Formula & Space group & System & Method & Result \\
\hline
H2 Mn1 O7 P2 & C2/c & Cr(Mn), 1 of 4 replaced & r²SCAN & length of lattice vector a 7.090 angstrom; unit-cell edge length b 7.902 angstrom; unit cell dimension c 9.380 angstrom; mean dopant–neighbour distance over the 6 closest atoms 2.195 angstrom; relative change in volume per atom 0.353 % \\
geikielite (MgTiO3) & R-3 & Fe substituting for Ti, 1 in 8 & r²SCAN & length of lattice vector a 5.046 angstrom; unit cell dimension c 13.86 angstrom; mean dopant–neighbour distance over the 6 closest atoms 1.959 angstrom; relative change in volume per atom -0.429 % \\
Al1 F1 O4 Se1 & P-1 & - & HSE06 & length of lattice vector a 5.228 angstrom; unit-cell edge length b 5.259 angstrom; unit cell dimension c 6.953 angstrom \\
intermetallic Ba2Ag & I4/mmm & - & r²SCAN & length of lattice vector a 4.140 angstrom; unit cell dimension c 15.31 angstrom; mass density 4.841 g cm⁻³; avg. NN distance rNN 3.511 angstrom; smallest interatomic separation 3.511 angstrom \\
Zr2GaSb3 & P-4m2 & W substituting for Zr, 1 in 8 & r²SCAN & length of lattice vector a 3.908 angstrom; unit cell dimension c 8.683 angstrom; mean dopant–neighbour distance over the 9 closest atoms 2.917 angstrom; relative change in volume per atom -2.176 % \\
RbNa2H3 & Immm & - & r²SCAN & length of lattice vector a 3.871 angstrom; unit-cell edge length b 4.742 angstrom; unit cell dimension c 11.94 angstrom \\
Ni3Zn2B (nickel zinc boride) & C2/m & Ga(B), 1 of 6 replaced & r²SCAN & length of lattice vector a 16.92 angstrom; unit-cell edge length b 2.635 angstrom; unit cell dimension c 6.165 angstrom; mean dopant–neighbour distance over the 7 closest atoms 2.282 angstrom; relative change in volume per atom 2.855 % \\
intermetallic Hf3Pd3Zn2 & P63/mcm & Ni(Zn), 1 of 8 replaced & r²SCAN & length of lattice vector a 7.838 angstrom; unit cell dimension c 5.167 angstrom; mean dopant–neighbour distance over the 8 closest atoms 2.668 angstrom; relative change in volume per atom -0.439 % \\